| Crystal | Symmetry | Theory | Offset of the lowest direct gap above the band gap computed with DD-r²SCANH [eV] |
|---|---|---|---|
| RbAsH2 | C2 | DD-r2SCANH with spin-orbit coupling | 0.00 |